DFT results

## PdIn$_{2}$ (I4/mcm)
DFT (PBEsol) results
remark: doubtful
average DOS within approximately ±0.2 eV of the Fermi level: 0.367 states/eV per atom

## Mg5Y (P4/mmm)
r2SCAN+SOC results
average DOS within approximately ±0.2 eV of the Fermi level: 0.521 states/eV per atom

## TaNi$_{2}$P$_{2}$ (P$\bar{3}$m1)
r2SCAN+rVV10 results
average DOS within approximately ±0.2 eV of the Fermi level: 0.514 states/eV per atom
direction-averaged ω$_{p}$: 5.059 eV
in-plane Drude plasma frequency: 4.761 eV
ω$_{p}$ ∥ c: 5.606 eV
⟨ρλ⟩ (orientational average): 10.11 10⁻¹⁶ Ω m²
ρλ figure of merit for basal-plane transport: 11.18 10⁻¹⁶ Ω m²

## LaYAg2 (Amm2)
DFT (r2SCAN) results
average DOS within approximately ±0.2 eV of the Fermi level: 0.907 states/eV per atom
mean carrier speed at the Fermi energy: 2.886 10⁵ m/s
direction-averaged ω$_{p}$: 3.204 eV
⟨ρλ⟩ (orientational average): 17.39 10⁻¹⁶ Ω m²

## Ti4NiAg (P4/mmm), on the lattice of Ti4NiCu
DFT (r2SCAN) results
average DOS within approximately ±0.2 eV of the Fermi level: 0.565 states/eV per atom

## Cd$_{4}$SnTe$_{5}$ (I4/mmm), keeping the Ca$_{4}$SnTe$_{5}$ lattice
r2SCAN+SOC results
average DOS within approximately ±0.2 eV of the Fermi level: 0.277 states/eV per atom

## HfSc$_{3}$Co$_{2}$ (Fmm2)
DFT (r2SCAN) results
average DOS within approximately ±0.2 eV of the Fermi level: 1.153 states/eV per atom

## Zr$_{2}$Ti$_{2}$GeSi (P4mm), -1% equibiaxial strain in (001)
rVV10 results
average DOS within approximately ±0.2 eV of the Fermi level: 0.881 states/eV per atom
energy relative to the unstrained structure: 3.078 meV per atom
direction-averaged in-plane stress σ$_{ip}$ (positive for tension): -2.629 GPa